DFT results

Compound  Symmetry  Functional  Average volume per atom [Å3/atom]
Mn₅FeC₃  Cm  r²SCAN  10
HgAu₂I₄  I4₁/a  PBE  107
K2ZnPH  I4mm  r²SCAN  30
ReCl₄  Cmce  r²SCAN+rVV10  23